Computed values

When Cs6As2Se7 in P21/m is calculated with HSE06+D3, the calculated band gap is 2.0 eV. When ZrPt in P63/mmc is calculated with DFT-r2SCAN, the density is 11.59 g/cm³, the energy above competing phases is 261 meV/atom, the cohesive energy is 6.63 eV/atom and the states at Fermi level is 0.56 per eV per atom. We ran DFT-r2SCAN on silicon carbide in P-3m1 and found that its density is 3.17 g/cm³, its energy above competing phases is 103 meV/atom and its cohesive energy is 6.34 eV/atom. In experiments on SiC (phase not stated), the density is 3.21 g/cm³ (platelets) and the cohesive energy is 283 kcal/mol (heat of vaporization). We ran DFT-r2SCAN on Ca3Ge2 in P4/mbm and found that its volume is 27 Å³ per atom. We ran r2SCAN+U+rVV10 on a Na2Co5O10(20-1) slab in C2/m and found that its surface energy is 1.0 J/m². When Ga16CON14 in P-4m2 is calculated with r2SCANh, the energy of formation is -0.7 eV per atom. When La3OsSbSiO2Br in P4/nmm is calculated with r2SCAN+rVV10, the volume is 22 Å³ per atom. When titanium monoboride in Pnma is calculated with DFT-r2SCAN, the calculated band gap is 0.0 eV. In the lab, TiB (Pnma) shows a band gap of 0 eV (a metal, no gap).